Simulation summary

[transition-state theory on rev-vdW-DF2//r2SCAN+rVV10] methylated a-SiO₂ representing SiOCH, with surface densities of 2.8 nm⁻² for Si-CH₃ and 1.4 nm⁻² for OH, pyrrole adsorbed, 1.45 nm² cell (remark: not checked against measurements; one patch of a glass that a learned potential made; the slab may have a lower form): Arrhenius activation energy of molecular desorption (250 °C) = 0.52 eV, log10 of the rate constant of molecular desorption in s⁻¹ (150 °C) = 9.9, log10 of the rate constant of molecular desorption in s⁻¹ (250 °C) = 11.1, log10 of the rate constant of molecular desorption in s⁻¹ (350 °C) = 11.9, log10 of the rate constant of molecular desorption in s⁻¹ (450 °C) = 12.5
[transition-state theory on optB88-vdW//r2SCAN+rVV10] clean tungsten (110) surface, (cyclopentadienyl)tris(dimethylamido)hafnium adsorbed on a full inhibitor layer of trichloro(propyl)silane (bound by Si(nPr)Cl3 → SiC3H7* + 3 Cl*; 1.3 per nm²), less one molecule per cell,, 1.48 nm² cell (remark: not checked against measurements; the inhibitors move aside, over an unknown barrier; with estimated vibrations): Arrhenius activation energy of molecular desorption (250 °C) = 2.79 eV, log10 of the rate constant of molecular desorption in s⁻¹ (150 °C) = -9.3, log10 of the rate constant of molecular desorption in s⁻¹ (250 °C) = -2.9, log10 of the rate constant of molecular desorption in s⁻¹ (350 °C) = 1.4
[transition-state theory on HSE06-D3(BJ)//r2SCAN+rVV10] amorphous Si₃N₄, surface groups: 4.3 NH₂/nm² + 4.3 NH/nm², tetrakis(dimethylamido)molybdenum adsorbed on a full inhibitor layer of acetic acid (bound by AcOH + NH2* → C2H3O2* + NH3; 4.3 per nm²), less one molecule per cell,, 1.16 nm² cell (remark: not checked against measurements; one patch of a glass that a learned potential made; the slab has a lower form; with estimated vibrations): Arrhenius activation energy of molecular desorption (250 °C) = 0.74 eV, log10 of the rate constant of molecular desorption in s⁻¹ (150 °C) = 9.8, log10 of the rate constant of molecular desorption in s⁻¹ (250 °C) = 11.5, log10 of the rate constant of molecular desorption in s⁻¹ (350 °C) = 12.6
[transition-state theory on r2SCAN+rVV10] clean ruthenium (0001) surface, methoxo(methyl)bis(methylcyclopentadienyl)hafnium adsorbed on a full inhibitor layer of trimethoxy(propyl)silane (bound by Si(nPr)(OMe)3 → SiC6H15O3* + ½ H2; 1.9 per nm²), 1.57 nm² cell (remark: not checked against measurements; with estimated vibrations): Arrhenius activation energy of molecular desorption (250 °C) = 0.70 eV, log10 of the prefactor of molecular desorption in s⁻¹ (250 °C) = 18.8, log10 of the rate constant of molecular desorption in s⁻¹ (150 °C) = 10.4, log10 of the rate constant of molecular desorption in s⁻¹ (250 °C) = 12.0, log10 of the rate constant of molecular desorption in s⁻¹ (350 °C) = 13.1
[transition-state theory on rev-vdW-DF2//r2SCAN+rVV10] amorphous Al₂O₃ with 7.2×10¹⁴ OH/cm², methanesulfonic acid adsorbed, 1.11 nm² cell (remark: not checked against measurements; one patch of a glass that a learned potential made; the slab has a lower form): Arrhenius activation energy of molecular desorption (250 °C) = 1.29 eV, log10 of the rate constant of molecular desorption in s⁻¹ (150 °C) = 3.1, log10 of the rate constant of molecular desorption in s⁻¹ (250 °C) = 6.1, log10 of the rate constant of molecular desorption in s⁻¹ (350 °C) = 8.0, log10 of the rate constant of molecular desorption in s⁻¹ (450 °C) = 9.5